{"formula": "Sr2CrTaO6", "sg": "I4/m", "xc": "TASK", "remark": "not the ground state", "strong optical absorption onset E_onset at 10 μm⁻¹ [eV]": 4.295, "R at 589 nm [%]": 13.70, "refractive index n (λ = 589 nm)": 2.175, "extinction coefficient k at 589 nm": 0.001, "refractive index n (λ = 193 nm)": 2.621, "extinction coefficient k at 193 nm": 1.003}
{"formula": "Y2ScGaO6", "sg": "R-3", "case": "on the lattice of Y2ScAlO6", "xc": "DFT-r2SCAN", "strong optical absorption onset E_onset at 10 μm⁻¹ [eV]": 5.913, "R at 589 nm [%]": 12.51, "refractive index n (λ = 589 nm)": 2.095, "extinction coefficient k at 589 nm": 0.000, "refractive index n (λ = 193 nm)": 2.991, "extinction coefficient k at 193 nm": 0.755}
{"formula": "O2 Pb1 Sn1", "sg": "Pmmn, orthorhombic", "case": "on the lattice of BaSnO2", "xc": "DFT-HSE06", "strong optical absorption onset E_onset at 10 μm⁻¹ [eV]": 1.732, "R at 589 nm [%]": 18.49, "refractive index n (λ = 589 nm)": 2.383, "extinction coefficient k at 589 nm": 0.499, "refractive index n (λ = 193 nm)": 1.679, "extinction coefficient k at 193 nm": 1.253}
{"formula": "BeO", "sg": "P42/mnm", "case": "+3% biaxial strain in the (100) plane", "lab value": "unstrained BeO (bromellite (wurtzite type), P63mc): refractive index 1.719 (at 589 nm)", "xc": "WC", "strong optical absorption onset E_onset at 10 μm⁻¹ [eV]": 7.320, "R at 589 nm [%]": 7.441, "refractive index n (λ = 589 nm)": 1.750, "extinction coefficient k at 589 nm": 0.000, "refractive index n (λ = 193 nm)": 2.000, "extinction coefficient k at 193 nm": 0.003}
{"formula": "WO3", "sg": "P6322", "lab value": "WO3 (P21/c): refractive index 2.3", "xc": "r2SCAN50", "strong optical absorption onset E_onset at 10 μm⁻¹ [eV]": 5.866, "R at 589 nm [%]": 15.59, "refractive index n (λ = 589 nm)": 2.305, "extinction coefficient k at 589 nm": 0.000, "refractive index n (λ = 193 nm)": 3.557, "extinction coefficient k at 193 nm": 1.162}
{"formula": "Sn3PbO8", "sg": "Pm", "case": "+2% biaxial strain in the (001) plane", "xc": "DFT (LDA)", "strong optical absorption onset E_onset at 10 μm⁻¹ [eV]": 2.162, "R at 589 nm [%]": 20.26, "refractive index n (λ = 589 nm)": 2.547, "extinction coefficient k at 589 nm": 0.442, "refractive index n (λ = 193 nm)": 2.198, "extinction coefficient k at 193 nm": 0.545}
{"formula": "Hg1 S5 Se1 Zn5", "sg": "P3m1, trigonal", "case": "-0.8% uniaxial strain along [0001]", "xc": "DFT-PBEsol", "strong optical absorption onset E_onset at 10 μm⁻¹ [eV]": 2.992, "R at 589 nm [%]": 23.63, "refractive index n (λ = 589 nm)": 2.872, "extinction coefficient k at 589 nm": 0.223, "refractive index n (λ = 193 nm)": 2.419, "extinction coefficient k at 193 nm": 1.947}
{"formula": "O2 S2 Sr2 Zr1", "sg": "I4/mmm, tetragonal", "xc": "TASK", "strong optical absorption onset E_onset at 10 μm⁻¹ [eV]": 4.072, "R at 589 nm [%]": 13.48, "refractive index n (λ = 589 nm)": 2.160, "extinction coefficient k at 589 nm": 0.000, "refractive index n (λ = 193 nm)": 2.523, "extinction coefficient k at 193 nm": 0.715}